First-principles data

N12 gives Zn2SO (Pm) a directionally averaged hole effective mass (harmonic mean) of 0.535 m_e, a modulus of rigidity (Hill average) of 39.14 GPa, a polycrystalline Young's modulus (Hill) of 104.3 GPa, a highest zone-center phonon frequency of the computed cell of 492.1 cm^-1, a polycrystalline Poisson's ratio ν (Hill average) of 0.332 and a longitudinal wave velocity of the polycrystalline aggregate of 5.634 km s⁻¹.
DFT (PBEsol) gives KLu₂FeO₆ (R3̄, rhombohedral) a directionally averaged hole effective mass (harmonic mean) of 2.452 m_e, a modulus of rigidity (Hill average) of 45.83 GPa, a polycrystalline Young's modulus (Hill) of 115.9 GPa, a C11 of 184.3 GPa, a C12 of 69.75 GPa and a C13 of 23.15 GPa.
DFT (PBEsol) predicts that BNbO₄ (F4̄3m, cubic) (remark: doubtful) has a directionally averaged hole effective mass (harmonic mean) of 2.066 m_e.
AM05+U predicts that Sr₂Zn₂Sb₂O (P6₃/mmc, hexagonal) has a directionally averaged hole effective mass (harmonic mean) of 0.136 m_e.
r2SCAN+D3(BJ) gives Li₂InGaSe₄ (I4̄, tetragonal) a directionally averaged hole effective mass (harmonic mean) of 0.531 m_e.
optB88-vdW predicts that Sr₂PCl (R3̄m, rhombohedral) has a directionally averaged hole effective mass (harmonic mean) of 0.713 m_e.
DFT (PBEsol) gives AlGa₂B₂P₅ (Imm2, orthorhombic) (remark: doubtful: the gap is so narrow that the bands may be inverted) a directionally averaged hole effective mass (harmonic mean) of 0.413 m_e.
DFT (PBEsol) predicts that MgZnSi2Sb4 (I-4) has a directionally averaged hole effective mass (harmonic mean) of 0.108 m_e.
PBEsol+D3(BJ) gives CuIn₄AlSe₈ (P4̄2m, tetragonal) (remark: doubtful: the gap is so narrow that the bands may be inverted) a directionally averaged hole effective mass (harmonic mean) of 1.436 m_e.
DFT (PBEsol) predicts that Li2AgAuHfS4 (I222) has a directionally averaged hole effective mass (harmonic mean) of 0.738 m_e, a modulus of rigidity (Hill average) of 17.16 GPa, a polycrystalline Young's modulus (Hill) of 44.23 GPa, a polycrystalline Poisson's ratio ν (Hill average) of 0.289 and a longitudinal wave velocity of the polycrystalline aggregate of 3.262 km s⁻¹.
DFT (PBEsol) predicts that GaNbO4 (I41md) has a directionally averaged hole effective mass (harmonic mean) of 1.927 m_e, a modulus of rigidity (Hill average) of 85.97 GPa, a polycrystalline Young's modulus (Hill) of 227.2 GPa, a C11 of 404.9 GPa and a C12 of 48.42 GPa.
optB88-vdW gives LuSbI₆ (C2, monoclinic) a directionally averaged hole effective mass (harmonic mean) of 0.953 m_e, a modulus of rigidity (Hill average) of 6.44 GPa, a polycrystalline Young's modulus (Hill) of 16.37 GPa and a polycrystalline Poisson's ratio ν (Hill average) of 0.271.
DFT (PBEsol) gives Ca3MgAsSe2Cl (Immm) a directionally averaged hole effective mass (harmonic mean) of 0.472 m_e, a modulus of rigidity (Hill average) of 30.93 GPa, a polycrystalline Young's modulus (Hill) of 76.57 GPa, a highest zone-center phonon frequency of the computed cell of 237.3 cm^-1, an energy of mixing ΔE_mix (reference states: Ca₄AsSe₂Cl and Mg₄AsSe₂Cl, both in space group I4/mmm) of 28.04 meV atom⁻¹ and a polycrystalline Poisson's ratio ν (Hill average) of 0.238.
DFT-LDA predicts that ZrGe2O6 (P-31m) (remark: doubtful) has a directionally averaged hole effective mass (harmonic mean) of 1.858 m_e.
MS-PBEl gives BaSrS₂O₈ (R3̄, rhombohedral) a directionally averaged hole effective mass (harmonic mean) of 2.721 m_e.
mBJ predicts that ScGe₂NbO₈ (I4̄m2, tetragonal) (remark: doubtful) has a directionally averaged hole effective mass (harmonic mean) of 3.617 m_e.
AK13 predicts that BeMgSn₂As₄ (I4̄, tetragonal) has a directionally averaged hole effective mass (harmonic mean) of 0.265 m_e.
DFT (PBEsol) predicts that YAgTe2 (P2/m) has a directionally averaged hole effective mass (harmonic mean) of 0.208 m_e, a modulus of rigidity (Hill average) of 17.43 GPa, a polycrystalline Young's modulus (Hill) of 45.63 GPa, a polycrystalline Poisson's ratio ν (Hill average) of 0.308 and a longitudinal wave velocity of the polycrystalline aggregate of 3.162 km s⁻¹.
r2SCAN meta-GGA predicts that Ga2Al2B3P7 (Imm2) has a directionally averaged hole effective mass (harmonic mean) of 0.314 m_e, a modulus of rigidity (Hill average) of 81.01 GPa, a polycrystalline Young's modulus (Hill) of 196.0 GPa, a polycrystalline Poisson's ratio ν (Hill average) of 0.210 and an estimated Vickers hardness (empirical correlation) of 12.23 GPa.
BLYP gives CsLi₂VO₄ (I4̄2m, tetragonal) (remark: doubtful) a directionally averaged hole effective mass (harmonic mean) of 1.457 m_e.
TPSS gives MgCd₂SSe₂ (P3m1, trigonal) a directionally averaged hole effective mass (harmonic mean) of 0.544 m_e.
LDA (VWN) gives Ba2ZrPbO6 (Fm-3m) (remark: doubtful) a directionally averaged hole effective mass (harmonic mean) of 1.242 m_e.
r2SCAN meta-GGA gives CdHg₂Zn₂Se₅ (R3m, rhombohedral) a directionally averaged hole effective mass (harmonic mean) of 0.110 m_e.
mBJ gives IrAlS (Pmn2₁, orthorhombic) a directionally averaged hole effective mass (harmonic mean) of 0.485 m_e.